Computed values

L10 CuNi (P4/mmm), 1 + 1 superlattice | DFT-PBE | Drude ħω_p (rms average over x, y and z) 5.637 eV | intraband plasma frequency ωp (E ∥ ab) 5.908 eV | ħω_p,c 5.051 eV | ρ × λ (directional average) 6.881 10⁻¹⁶ Ω m² | resistivity–mean free path product in the basal plane 6.055 10⁻¹⁶ Ω m² | (ρλ)_c 9.461 10⁻¹⁶ Ω m²